Computed values

HSE predicts that LiTiIrSi in F-43m has a calculated E_g^dir of 2.42 eV.
r²SCAN gives rhombohedral Pd3RuO8 in R-3m a density of 5.75 g cm⁻³, an energy relative to competing phases of 112 meV per atom and a cohesive energy of 3.98 eV atom⁻¹.
r²SCAN with the gap of HSE06, with independent particles predicts that trigonal Sr3Mg2CdZn3Sb6 in P31m (gap: HSE06, wavelength: 365, period: 100, width: 27, height: 150) has a real part of the film's complex refractive index at 365 nm of 4.05 and a k (film, λ = 365 nm) of 2.48.
r²SCAN+rVV10 gives Ca4SnTe5 in I4/mmm a volume per atom of 32.0 Å³ per atom.
HSE gives tetragonal calcium peroxide in I4/mmm a calculated E_g^dir of 5.04 eV.
rev-vdW-DF2 gives trigonal MoSiP3 in P-3m1 a density of 4.03 g cm⁻³ and an energy relative to competing phases of 36 meV per atom.
r²SCAN predicts that orthorhombic Rh4Si3As in Cmc21 has a magnetic moment of 0.00 μB per atom.
HSE06 with spin-orbit coupling where it matters, over all directions gives CaGa2N2 in P63/mmc (carriers: electrons) an average electron effective mass of 0.22 m₀.
r²SCAN+rVV10 gives a (112)-oriented surface of orthorhombic cesium telluride in Pnma an E_surf of 0.32 J/m^2.
r²SCAN gives rhombohedral Sc3S4 in R-3m a magnetic moment of 0.00 μB per atom.
a calculation of effective masses (r²SCAN on HSE06's structure, without spin-orbit coupling) gives monoclinic Al(SeO4)F in C2/c a VB1–VB2 splitting at the VBM of 0.35 eV.
r²SCAN predicts that orthorhombic Ta2O3Cl3 in Cmmm (gap: HSE06, wavelength: 605, thickness: 500) has a calculated Kane energy at the minimum direct band gap of 0.00 eV.
r²SCAN+U predicts that orthorhombic K3Fe2O4 in Fdd2 has a calculated E_g of 1.78 eV.
r²SCAN predicts that the (100) surface of ZnMn4N5 in I4/m has an E_surf of 1.14 J/m^2.
r²SCAN predicts that tetragonal ScZrPd6 in I4mm has a magnetic moment of 0.00 μB per atom.
Boltzmann equation in PET-MAD, on a structure that the potential relaxed and DFT didn't predicts that monoclinic CsAlSi7P2 in P21/m (temperature: 300) has a Tr(κ_L)/3 at 300 K (BTE, ML interatomic potential) of 10.77 W/mK, a phonon thermal conductivity in the direction of highest conductivity at 300 K from Boltzmann transport calculations with an ML potential of 15.77 W/mK, a phonon thermal conductivity κ_ph in the direction where it is lowest, from the Boltzmann equation with an ML potential at 300 K of 2.78 W/mK, a ratio of κ_L along the most conductive direction to that along the least conductive at 300 K (Boltzmann transport, ML interatomic potential) of 5.66, an average isotopically pure lattice thermal conductivity at 300 K (BTE, machine-learning potential) of 11.08 W/mK and a MLIP-BTE average phonon linewidth normalized by frequency at 300 K of 0.65 %.
r²SCAN gives tetragonal GdCuO2 in I41/amd a site magnetic moment (max.) of 6.85 μ_B, a saturation magnetisation μ_0M_s of 0.00 T and an energy gain of the FM state over the most stable alternative spin configuration of -5 meV per magnetic atom.
rev-vdW-DF2 predicts that orthorhombic YSn2 in Cmcm has a magnetic moment of 0.00 μB per atom.
r²SCAN gives a (001)-oriented surface of monoclinic Zr2Mo2C3 in C2/m an electron work function of 4.00 eV.
MPB, on r²SCAN+rVV10 with the gap of HSE06 gives trigonal CdGeTe2 in P3m1 a smallest centre-to-centre separation of a waveguide pair at λ = 1550 nm of 837 nm.
G0W0 from r²SCAN gives PtZr2Se6 in P-31m (start: r²SCAN, carriers: electrons) a G0W0 electron effective mass along the lightest direction of 0.91 m₀, a G₀W₀ conduction-band effective mass in the heavy-mass direction of 4.63 m₀, an assured DOS mass m_d* for electrons from G₀W₀ of 2.12 m₀, a N_v*K* (electrons, G_0W_0) of 2.6 and an assured Fermi surface complexity factor for electrons from G0W0 of 2.3.
DD-RSH-CAM with spin-orbit coupling predicts that In3AlN4 in Cm has a calculated lowest direct band-to-band transition energy minus band gap in DD-RSH-CAM of 0.00 eV.
phonons alone in PBEsol, with the spins held in order, at 300 K predicts that rhombohedral GdFeNiCu in R3m has a ρ_ph(300 K) of 73.89 μΩ cm and a phonon-limited electron mean free path at 300 K of 6.4 nm.
r²SCAN predicts that cubic Nb6InSi in Pm-3 has a modulus of rigidity of 57 GPa and a Young's modulus E of 155 GPa.
r²SCAN+rVV10 predicts that rhombohedral Mn2ZnAl6Sb6Te3 in R3 has a volume per atom of 29.4 Å³ per atom.
r²SCAN+rVV10 gives AgGaSi2P4 in Pc a modulus of rigidity of 52 GPa and a Young's modulus E of 132 GPa.
r²SCAN predicts that trigonal BaMg2BiSb in P3m1 has an E_f of -0.88 eV atom⁻¹.
r²SCAN+rVV10 predicts that hexagonal BaMo3Te3 in P63/m has a bulk modulus B_0 of 56 GPa.
r²SCAN+rVV10 predicts that trigonal CuZn2 in P-3m1 has a volume per atom of 12.7 Å³ per atom.
Boltzmann equation in PET-MAD, on a structure that the potential relaxed and DFT didn't gives monoclinic K3CuO4 in P2/c (temperature: 300) a Tr(κ_L)/3 at 300 K (BTE, ML interatomic potential) of 1.38 W/mK, a phonon thermal conductivity in the direction of highest conductivity at 300 K from Boltzmann transport calculations with an ML potential of 1.71 W/mK, a phonon thermal conductivity κ_ph in the direction where it is lowest, from the Boltzmann equation with an ML potential at 300 K of 1.20 W/mK, a ratio of κ_L along the most conductive direction to that along the least conductive at 300 K (Boltzmann transport, ML interatomic potential) of 1.42, an average isotopically pure lattice thermal conductivity at 300 K (BTE, machine-learning potential) of 1.38 W/mK and a MLIP-BTE average phonon linewidth normalized by frequency at 300 K of 6.33 %.
r²SCAN predicts that NiPtO3 in R3c has a calculated E_g of 1.09 eV.
Ziman's formula (on r²SCAN's electron-phonon coupling, with PBEsol's spin-orbit correction) gives hexagonal LiCu2Sn in P63/mmc (spin-orbit: if heavy) a d ln ρ_e-ph/dT at T = 300 K (r2SCAN, SOC-corrected where applicable) of 0.361 % per K.